First-principles data

Zn17ZrHf (space group R3m, rhombohedral) was studied in r2SCAN, where its reflectance (λ = 450 nm) equals 56 %, its reflectance (λ = 550 nm) equals 56 %, its reflectance (λ = 633 nm) equals 57 % and its reflectance (λ = 650 nm) equals 56 %.
Within r2SCAN, Zn2NbTi2 (space group P-1, triclinic) is found to have a reflectance (λ = 450 nm) of 55 %, a reflectance (λ = 550 nm) of 56 %, a reflectance (λ = 633 nm) of 56 % and a reflectance (λ = 650 nm) of 56 %.
Ti5RhPt2 (space group P-4m2) was studied in r2SCAN, where its reflectance (λ = 450 nm) equals 53 %, its reflectance (λ = 550 nm) equals 55 %, its reflectance (λ = 633 nm) equals 57 % and its reflectance (λ = 650 nm) equals 56 %.
Ca2Rh2In3 (space group C2/m) was studied in r2SCAN, where its reflectance (λ = 450 nm) equals 48 %, its reflectance (λ = 550 nm) equals 50 %, its reflectance (λ = 633 nm) equals 53 % and its reflectance (λ = 650 nm) equals 54 %.
Rh5ScCa2Ge2 (space group P4/mbm, tetragonal) was studied in r2SCAN, where its reflectance (λ = 450 nm) equals 38 %, its reflectance (λ = 550 nm) equals 47 %, its reflectance (λ = 633 nm) equals 52 % and its reflectance (λ = 650 nm) equals 52 %.
AlBi3Ag3S8 (space group R-3m, rhombohedral) was studied in r2SCAN, where its reflectance (λ = 450 nm) equals 48 %, its reflectance (λ = 550 nm) equals 42 %, its reflectance (λ = 633 nm) equals 38 % and its reflectance (λ = 650 nm) equals 37 %.
Hf2IrPt (space group Cmcm) was studied in r2SCAN, where its reflectance (λ = 450 nm) equals 42 %, its reflectance (λ = 550 nm) equals 50 %, its reflectance (λ = 633 nm) equals 51 % and its reflectance (λ = 650 nm) equals 52 %.
Within r2SCAN, Ni15VGe4 (space group P4/mmm, tetragonal) is found to have a reflectance (λ = 450 nm) of 60 %, a reflectance (λ = 550 nm) of 67 %, a reflectance (λ = 633 nm) of 69 % and a reflectance (λ = 650 nm) of 70 %.
Within r2SCAN, TlCdEu2 (space group Fm-3m, cubic) is found to have a reflectance (λ = 450 nm) of 60 %, a reflectance (λ = 550 nm) of 57 %, a reflectance (λ = 633 nm) of 53 % and a reflectance (λ = 650 nm) of 52 %.
Within r2SCAN, Fe4LuB (space group P6/mmm, hexagonal) is found to have a reflectance (λ = 450 nm) of 54 %, a reflectance (λ = 550 nm) of 58 %, a reflectance (λ = 633 nm) of 59 % and a reflectance (λ = 650 nm) of 59 %.
Ti6ZnAs2 (space group P-62m) was studied in r2SCAN, where its reflectance (λ = 450 nm) equals 49 %, its reflectance (λ = 550 nm) equals 48 %, its reflectance (λ = 633 nm) equals 55 % and its reflectance (λ = 650 nm) equals 56 %.
Within r2SCAN, SnRh2S3 (space group P-3m1, trigonal) is found to have a reflectance (λ = 450 nm) of 47 %, a reflectance (λ = 550 nm) of 47 %, a reflectance (λ = 633 nm) of 47 % and a reflectance (λ = 650 nm) of 46 %.
RbNa6Hg4 (space group P-6m2) was studied in r2SCAN, where its reflectance (λ = 450 nm) equals 69 %, its reflectance (λ = 550 nm) equals 75 %, its reflectance (λ = 633 nm) equals 75 % and its reflectance (λ = 650 nm) equals 75 %.
Within r2SCAN, Al3V4 (space group I4/mmm, tetragonal) is found to have a reflectance (λ = 450 nm) of 53 %, a reflectance (λ = 550 nm) of 50 %, a reflectance (λ = 633 nm) of 51 % and a reflectance (λ = 650 nm) of 53 %.
Cu2Ni2La (space group I4/mmm, tetragonal) was studied in r2SCAN, where its reflectance (λ = 450 nm) equals 61 %, its reflectance (λ = 550 nm) equals 55 %, its reflectance (λ = 633 nm) equals 55 % and its reflectance (λ = 650 nm) equals 55 %.
NiCa (space group Pnma, orthorhombic) was studied in r2SCAN, where its reflectance (λ = 450 nm) equals 51 %, its reflectance (λ = 550 nm) equals 50 %, its reflectance (λ = 633 nm) equals 48 % and its reflectance (λ = 650 nm) equals 49 %.
Al2Zn9Ba3 (space group Immm, orthorhombic) was studied in r2SCAN, where its reflectance (λ = 450 nm) equals 60 %, its reflectance (λ = 550 nm) equals 59 %, its reflectance (λ = 633 nm) equals 61 % and its reflectance (λ = 650 nm) equals 61 %.
Pb2LiSbS4 (space group Imma, orthorhombic) was studied in r2SCAN, where its reflectance (λ = 450 nm) equals 46 %, its reflectance (λ = 550 nm) equals 49 %, its reflectance (λ = 633 nm) equals 46 % and its reflectance (λ = 650 nm) equals 46 %.
Within r2SCAN, HfIr3Al2 (space group P4/mmm) is found to have a reflectance (λ = 450 nm) of 52 %, a reflectance (λ = 550 nm) of 47 %, a reflectance (λ = 633 nm) of 43 % and a reflectance (λ = 650 nm) of 42 %.
Al5Ag5Ca2 (space group Amm2, orthorhombic) was studied in r2SCAN, where its reflectance (λ = 450 nm) equals 61 %, its reflectance (λ = 550 nm) equals 60 %, its reflectance (λ = 633 nm) equals 59 % and its reflectance (λ = 650 nm) equals 59 %.
Within r2SCAN, GaZn2Ag3Mg3 (space group P-62m, hexagonal) is found to have a reflectance (λ = 450 nm) of 75 %, a reflectance (λ = 550 nm) of 72 %, a reflectance (λ = 633 nm) of 67 % and a reflectance (λ = 650 nm) of 67 %.
Within r2SCAN, Ga2YCa (space group Amm2, orthorhombic) is found to have a reflectance (λ = 450 nm) of 46 %, a reflectance (λ = 550 nm) of 48 %, a reflectance (λ = 633 nm) of 47 % and a reflectance (λ = 650 nm) of 46 %.
In3Pt4Ba2 (space group Cmce, orthorhombic) was studied in r2SCAN, where its reflectance (λ = 450 nm) equals 47 %, its reflectance (λ = 550 nm) equals 50 %, its reflectance (λ = 633 nm) equals 52 % and its reflectance (λ = 650 nm) equals 53 %.
Within r2SCAN, Rh4CaAs2 (space group P42/mnm, tetragonal) is found to have a reflectance (λ = 450 nm) of 58 %, a reflectance (λ = 550 nm) of 64 %, a reflectance (λ = 633 nm) of 65 % and a reflectance (λ = 650 nm) of 64 %.